Computed values

Formula	Space group	Case	Theory	γ_surf [J m⁻²]
Zr2TiAl	Fm-3m	(110) surface, ending in Zr2TiAl over Zr2TiAl	DFT (r2SCAN)	1.75
SbTe2Se6	C2/m	(40-1) surface, ending in Se over Te, Se, Se and Sb	r²SCAN+rVV10	0.42
B2 MnZn	Pm-3m	(111) facet, top layer half a plane of Mn, then Zn	DFT (r2SCAN)	1.65
orthorhombic B3CrNi	Cmcm	(110) facet, top layer half a plane of Cr, then half a plane of Cr and Ni	DFT (r2SCAN)	2.74
orthorhombic Cu3Si	Pmmn	(001) facet, top layer Cu, then Si	DFT (r2SCAN)	1.29
monoclinic BiSbTe3	P21/m	(100) facet, top layer Te, then SbTe	r²SCAN+rVV10	0.38
trigonal O6PdSrTe	P312	(11-20) facet, top layer half a plane of O, then half a plane of O and O	DFT (r2SCAN)	1.61
orthorhombic BS3Sm	Pna21	(010) facet, top layer S, then S	DFT (r2SCAN)	0.60